BaO4Ra in Cmmm by r2SCAN+rVV10 -> elongation of the equilibrium crystal shape 1.01, ECS flatness 1.24, proportion of the equilibrium particle surface occupied by the dominant facet type 38 %, weighted surface energy γ̄ (Wulff shape) 0.56 J m-2, ΔEf (5 nm particle) -2.011 eV per atom
LuIn2 in Cmmm by r2SCAN+rVV10 -> elongation of the equilibrium crystal shape 1.06, ECS flatness 1.04, weighted surface energy γ̄ (Wulff shape) 1.137 J m-2, ΔEf (5 nm particle) -0.279 eV per atom, ECS sphericity 0.94
tantalum telluride TaTe5 in Cmcm by r2SCAN+rVV10 -> elongation of the equilibrium crystal shape 1.65, ECS flatness 1.42, proportion of the equilibrium particle surface occupied by the dominant facet type 33 %, weighted surface energy γ̄ (Wulff shape) 0.23 J m-2, ΔEf (5 nm particle) -0.116 eV per atom, ECS sphericity 0.85
intermetallic MnAu2 in I4/mmm by r2SCAN -> elongation of the equilibrium crystal shape 1.14, ECS flatness 1, proportion of the equilibrium particle surface occupied by the dominant facet type 26 %, weighted surface energy γ̄ (Wulff shape) 1.19 J m-2, ΔEf (5 nm particle) -0.143 eV per atom, ECS sphericity 0.95
AsCl4Rb in P21/c by r2SCAN+rVV10 -> elongation of the equilibrium crystal shape 1.231, ECS flatness 1.12, proportion of the equilibrium particle surface occupied by the dominant facet type 25 %, weighted surface energy γ̄ (Wulff shape) 0.16 J m-2, ΔEf (5 nm particle) -1.318 eV per atom, ECS sphericity 0.93
BiCa5Ge2 in I4/mcm by r2SCAN+rVV10 -> elongation of the equilibrium crystal shape 1, ECS flatness 1.11, weighted surface energy γ̄ (Wulff shape) 0.867 J m-2, ΔEf (5 nm particle) -0.685 eV per atom, ECS sphericity 0.97
Ti8Mo2Rh in C2/m by r2SCAN -> elongation of the equilibrium crystal shape 1.02, ECS flatness 1.01, proportion of the equilibrium particle surface occupied by the dominant facet type 18.7 %, weighted surface energy γ̄ (Wulff shape) 2.17 J m-2, ΔEf (5 nm particle) 0.075 eV per atom, ECS sphericity 0.96
niobium carbide Nb10C7 in C2/m by r2SCAN+rVV10 -> elongation of the equilibrium crystal shape 1.06, ECS flatness 1.001, proportion of the equilibrium particle surface occupied by the dominant facet type 50 %, weighted surface energy γ̄ (Wulff shape) 2.54 J m-2, ΔEf (5 nm particle) -0.348 eV per atom, ECS sphericity 0.86
Sc4AsSe2 in Cmcm by r2SCAN -> elongation of the equilibrium crystal shape 1.02, ECS flatness 1.04, proportion of the equilibrium particle surface occupied by the dominant facet type 37 %, weighted surface energy γ̄ (Wulff shape) 0.802 J m-2, ΔEf (5 nm particle) -1.310 eV per atom, ECS sphericity 0.91
CdP4 in P21/c by r2SCAN+rVV10 -> elongation of the equilibrium crystal shape 1.04, ECS flatness 1.3, proportion of the equilibrium particle surface occupied by the dominant facet type 21 %, weighted surface energy γ̄ (Wulff shape) 0.78 J m-2, ΔEf (5 nm particle) -0.009 eV per atom, ECS sphericity 0.94
indium telluride In4Te3 in Pnnm by r2SCAN+rVV10 -> elongation of the equilibrium crystal shape 1.304, ECS flatness 1.03, proportion of the equilibrium particle surface occupied by the dominant facet type 37 %, weighted surface energy γ̄ (Wulff shape) 0.43 J m-2, ΔEf (5 nm particle) -0.264 eV per atom, ECS sphericity 0.93
V13Cr3 in Amm2 by r2SCAN -> elongation of the equilibrium crystal shape 1.01, ECS flatness 1.01, weighted surface energy γ̄ (Wulff shape) 2.86 J m-2, ΔEf (5 nm particle) 0.313 eV per atom, ECS sphericity 0.96
Zr4InC2 in Cmcm by r2SCAN -> elongation of the equilibrium crystal shape 1.01, ECS flatness 1.009, proportion of the equilibrium particle surface occupied by the dominant facet type 42 %, weighted surface energy γ̄ (Wulff shape) 1.75 J m-2, ΔEf (5 nm particle) -0.457 eV per atom, ECS sphericity 0.91
Sc2CO in R-3m by r2SCAN -> elongation of the equilibrium crystal shape 1, ECS flatness 1.015, proportion of the equilibrium particle surface occupied by the dominant facet type 96 %, weighted surface energy γ̄ (Wulff shape) 1.30 J m-2, ΔEf (5 nm particle) -1.983 eV per atom, ECS sphericity 0.81
chalcopyrite CuAlSe2 in I-42d by r2SCAN+rVV10 -> elongation of the equilibrium crystal shape 1.23, ECS flatness 1, proportion of the equilibrium particle surface occupied by the dominant facet type 39 %, weighted surface energy γ̄ (Wulff shape) 0.64 J m-2, ΔEf (5 nm particle) -0.627 eV per atom, ECS sphericity 0.92
aluminum zirconium nitride AlZr3N2 in P63/mmc by r2SCAN -> elongation of the equilibrium crystal shape 1.32, ECS flatness 1, proportion of the equilibrium particle surface occupied by the dominant facet type 47 %, weighted surface energy γ̄ (Wulff shape) 1.83 J m-2, ΔEf (5 nm particle) -1.225 eV per atom, ECS sphericity 0.93
molybdenum arsenide Mo5As4 in I4/m by r2SCAN+rVV10 -> elongation of the equilibrium crystal shape 1.29, ECS flatness 1, proportion of the equilibrium particle surface occupied by the dominant facet type 51 %, weighted surface energy γ̄ (Wulff shape) 1.532 J m-2, ΔEf (5 nm particle) -0.113 eV per atom, ECS sphericity 0.90
barium strontium tantalum oxide BaSrTa2O7 in Immm by r2SCAN+rVV10 -> elongation of the equilibrium crystal shape 1.05, ECS flatness 1.42, proportion of the equilibrium particle surface occupied by the dominant facet type 34 %, weighted surface energy γ̄ (Wulff shape) 1.13 J m-2, ΔEf (5 nm particle) -3.245 eV per atom, ECS sphericity 0.89
yttrium copper sulfide Y4CuS3 in Cmmm by r2SCAN -> elongation of the equilibrium crystal shape 1, ECS flatness 1.02, proportion of the equilibrium particle surface occupied by the dominant facet type 65 %, weighted surface energy γ̄ (Wulff shape) 0.80 J m-2, ΔEf (5 nm particle) -1.585 eV per atom, ECS sphericity 0.81
intermetallic Fe5Ir3 in Cmmm by r2SCAN -> elongation of the equilibrium crystal shape 1, ECS flatness 1.02, weighted surface energy γ̄ (Wulff shape) 2.56 J m-2, ΔEf (5 nm particle) 0.092 eV per atom, ECS sphericity 0.96
CaS3O10 in P21/c by r2SCAN -> elongation of the equilibrium crystal shape 1.06, ECS flatness 1.51, proportion of the equilibrium particle surface occupied by the dominant facet type 37 %, weighted surface energy γ̄ (Wulff shape) 0.22 J m-2, ΔEf (5 nm particle) -1.682 eV per atom, ECS sphericity 0.822
hexagonal B2Nb by r2SCAN -> elongation of the equilibrium crystal shape 1, ECS flatness 1.04, proportion of the equilibrium particle surface occupied by the dominant facet type 100 %, weighted surface energy γ̄ (Wulff shape) 1.81 J m-2, ΔEf (5 nm particle) -0.612 eV per atom, ECS sphericity 0.88
intermetallic ScGa2 in Imma by r2SCAN -> elongation of the equilibrium crystal shape 1.05, ECS flatness 1.148, proportion of the equilibrium particle surface occupied by the dominant facet type 42 %, weighted surface energy γ̄ (Wulff shape) 1.14 J m-2, ΔEf (5 nm particle) -0.464 eV per atom, ECS sphericity 0.94
intermetallic Ba2PtSn6 in P-3m1 by r2SCAN+rVV10 -> elongation of the equilibrium crystal shape 1.44, ECS flatness 1, proportion of the equilibrium particle surface occupied by the dominant facet type 39 %, weighted surface energy γ̄ (Wulff shape) 0.60 J m-2, ΔEf (5 nm particle) -0.481 eV per atom, ECS sphericity 0.94
intermetallic MnFePd6 in P4/mmm by r2SCAN -> elongation of the equilibrium crystal shape 1, ECS flatness 1.02, weighted surface energy γ̄ (Wulff shape) 1.694 J m-2, ΔEf (5 nm particle) -0.070 eV per atom, ECS sphericity 0.95
calcium yttrium telluride Ca2Y3Te6 in C2/m by r2SCAN+rVV10 -> elongation of the equilibrium crystal shape 1.01, ECS flatness 1.01, proportion of the equilibrium particle surface occupied by the dominant facet type 61 %, weighted surface energy γ̄ (Wulff shape) 0.524 J m-2, ΔEf (5 nm particle) -1.614 eV per atom, ECS sphericity 0.84
B4O11Sc2Sr2 in P-1 by r2SCAN+rVV10 -> elongation of the equilibrium crystal shape 1.2, ECS flatness 1.492, proportion of the equilibrium particle surface occupied by the dominant facet type 25 %, weighted surface energy γ̄ (Wulff shape) 1.02 J m-2, ΔEf (5 nm particle) -3.114 eV per atom, ECS sphericity 0.88
Bi4InSe7 in P-3m1 by r2SCAN+rVV10 -> elongation of the equilibrium crystal shape 1, ECS flatness 2.52, proportion of the equilibrium particle surface occupied by the dominant facet type 45 %, weighted surface energy γ̄ (Wulff shape) 0.28 J m-2, ΔEf (5 nm particle) -0.365 eV per atom, ECS sphericity 0.80
scandium rhodium silicide Sc3Rh4Si4 in Immm by r2SCAN -> elongation of the equilibrium crystal shape 1.1, ECS flatness 1.01, proportion of the equilibrium particle surface occupied by the dominant facet type 48 %, weighted surface energy γ̄ (Wulff shape) 1.766 J m-2, ΔEf (5 nm particle) -0.868 eV per atom, ECS sphericity 0.94
strontium tantalum nitride Sr2TaN3 in C2/c by r2SCAN -> elongation of the equilibrium crystal shape 1.21, ECS flatness 1.24, proportion of the equilibrium particle surface occupied by the dominant facet type 39 %, weighted surface energy γ̄ (Wulff shape) 0.985 J m-2, ΔEf (5 nm particle) -1.203 eV per atom, ECS sphericity 0.85
Sc5SiTe5 in C2/m by r2SCAN+rVV10 -> elongation of the equilibrium crystal shape 1.13, ECS flatness 1.1, proportion of the equilibrium particle surface occupied by the dominant facet type 36 %, weighted surface energy γ̄ (Wulff shape) 0.61 J m-2, ΔEf (5 nm particle) -1.162 eV per atom, ECS sphericity 0.83
CuZn2GaS4 in I-42m by r2SCAN+rVV10 -> elongation of the equilibrium crystal shape 1.06, ECS flatness 1, proportion of the equilibrium particle surface occupied by the dominant facet type 55.1 %, weighted surface energy γ̄ (Wulff shape) 0.74 J m-2, ΔEf (5 nm particle) -0.730 eV per atom, ECS sphericity 0.92